Formula, Space group, System, Functional, Result, experimental value
Sc5Sb4S, "I4/mmm, No. 139", -, r²SCAN+rVV10, density 5.21 g/cm³; energy above competing phases 54 meV/atom; cohesive energy 4.82 eV/atom; states at Fermi level 0.26 per eV per atom, -
Y2PdGa, "Pmma, No. 51", -, DFT-r2SCAN, density 6.33 g/cm³; energy above competing phases 47 meV/atom; cohesive energy 4.59 eV/atom; states at Fermi level 0.73 per eV per atom, -
KAg7Cd16Ga8S32, "Cm, No. 8", non-spin-polarized, r²SCANh, density 4.57 g/cm³, -
BiCuPtS2, "Cmc2_1, No. 36", -, DFT-r2SCAN, density 8.84 g/cm³; energy above competing phases 82 meV/atom; cohesive energy 3.89 eV/atom; states at Fermi level 0.52 per eV per atom, -
magnesium orthotellurate, "R-3, No. 148", -, DFT-r2SCAN, density 4.50 g/cm³; energy above competing phases -50 meV/atom; cohesive energy 4.79 eV/atom, "density = 4.45 g/cm³ (single crystal, X-ray density, X-ray diffraction)"
BaCa7Mg4O12, "P3m1, No. 156", -, PBE0, density 3.80 g/cm³; energy above competing phases 152 meV/atom, -
NiPt3Si4, P21/m, -, DFT-r2SCAN, density 10.97 g/cm³; energy above competing phases 5 meV/atom; cohesive energy 5.68 eV/atom; states at Fermi level 0.25 per eV per atom, -
Ag32Sn7OsSe32, "Cm, No. 8", -, r²SCAN+rVV10, density 6.71 g/cm³; energy above competing phases 59 meV/atom; cohesive energy 3.23 eV/atom, -
GeAsSe, Pnna, -, r²SCAN+rVV10, density 4.88 g/cm³; energy above competing phases -23 meV/atom; cohesive energy 3.48 eV/atom, "density = 5.03 g/cm³ (X-ray density, X-ray diffraction)"
Sr2ZnP2, Ibam, -, DFT-r2SCAN, density 4.01 g/cm³; energy above competing phases -58 meV/atom; cohesive energy 3.48 eV/atom, -
HgSb2O6, "P-31m, No. 162", -, DFT-r2SCAN, density 7.50 g/cm³; energy above competing phases -11 meV/atom; cohesive energy 3.79 eV/atom, -
Ca4Pd3Cu, "Pmm2, No. 25", -, DFT-r2SCAN, density 4.83 g/cm³; energy above competing phases 18 meV/atom; cohesive energy 3.62 eV/atom; states at Fermi level 0.36 per eV per atom, -
FeTaSe3, "P2_1/m, No. 11", -, r²SCAN+rVV10, density 7.19 g/cm³; energy above competing phases 11 meV/atom; cohesive energy 4.98 eV/atom; states at Fermi level 0.10 per eV per atom, -
ScAlCO, "P6_3mc, No. 186", -, r²SCAN+rVV10, density 3.60 g/cm³; energy above competing phases -37 meV/atom; cohesive energy 6.59 eV/atom, -
Ti3GaO, "Pm-3m, No. 221", -, DFT-r2SCAN, density 5.52 g/cm³; energy above competing phases 123 meV/atom; cohesive energy 5.28 eV/atom; states at Fermi level 0.73 per eV per atom, -
delafossite platinum cobaltate, -, -, DFT-r2SCAN, density 11.61 g/cm³; energy above competing phases -113 meV/atom; cohesive energy 5.10 eV/atom; states at Fermi level 0.10 per eV per atom, -
Mg8Hg3RuS12, P1, -, DFT-r2SCAN, density 3.79 g/cm³; energy above competing phases 159 meV/atom; cohesive energy 3.45 eV/atom, -
PrSnH, "Cmcm, No. 63", -, DFT-r2SCAN, density 7.06 g/cm³; energy above competing phases -32 meV/atom; states at Fermi level 0.22 per eV per atom, -
cubic hafnium tungstate, -, -, r²SCAN+rVV10, density 5.85 g/cm³; energy above competing phases 81 meV/atom; cohesive energy 6.88 eV/atom, -
Fe8TaO4(PO4)7, P1, -, r²SCAN+U, density 2.76 g/cm³; energy above competing phases 59 meV/atom, -
HfTa2C3, "P-3m1, No. 164", -, DFT-PBEsol, density 14.09 g/cm³; energy above competing phases 0 meV/atom; states at Fermi level 0.26 per eV per atom, -
4H-barium manganite, -, -, r²SCAN+U, density 6.26 g/cm³; energy above competing phases 10 meV/atom, "BaMnO3 (β, hexagonal, P63/mmc): density = 6.11 g/cm³ (X-ray density)"
YbAuSi, Imm2, -, r²SCAN+rVV10, density 11.47 g/cm³; energy above competing phases -17 meV/atom; cohesive energy 4.45 eV/atom; states at Fermi level 0.54 per eV per atom, -
Ti2V2C3, "R-3m, No. 166", -, DFT-r2SCAN, density 5.29 g/cm³; energy above competing phases 16 meV/atom; cohesive energy 6.74 eV/atom; states at Fermi level 0.27 per eV per atom, -
ZrGeTe, "P4/nmm, No. 129", -, rev-vdW-DF2, density 7.43 g/cm³; energy above competing phases -64 meV/atom; states at Fermi level 0.21 per eV per atom, "density = 7.66 g/cm³ (tetragonal, X-ray density)"
Cr23C6-type Co20Al3B6, -, -, DFT-PBEsol, density 7.99 g/cm³; energy above competing phases 2 meV/atom; states at Fermi level 0.94 per eV per atom, -
W3Mo, "Fm-3m, No. 225", -, DFT-PBEsol, density 17.23 g/cm³; energy above competing phases 3 meV/atom; states at Fermi level 0.52 per eV per atom, -
La3Bi2Se, "P-3m1, No. 164", -, r²SCAN+rVV10, density 7.55 g/cm³; energy above competing phases 16 meV/atom; cohesive energy 5.03 eV/atom; states at Fermi level 0.36 per eV per atom, -
gallium antimonide, -, non-spin-polarized, r²SCAN+rVV10, density 5.58 g/cm³; cohesive energy 3.11 eV/atom, "GaSb (F-43m): density = 5.6137 g/cm³ (single crystal, 298 K), cohesive energy = 134 kcal/mol"
CsNi2In9, "P6/mmm, No. 191", -, r²SCAN+rVV10, density 7.38 g/cm³; energy above competing phases -1 meV/atom; cohesive energy 3.08 eV/atom; states at Fermi level 0.27 per eV per atom, -
WTc2Si, "Fm-3m, No. 225", -, DFT-r2SCAN, density 12.11 g/cm³; energy above competing phases 1 meV/atom; cohesive energy 6.61 eV/atom; states at Fermi level 0.28 per eV per atom, -
TlCuHfSe3, "Cmcm, No. 63", -, r²SCAN+rVV10, density 8.15 g/cm³; energy above competing phases -16 meV/atom; cohesive energy 4.54 eV/atom, -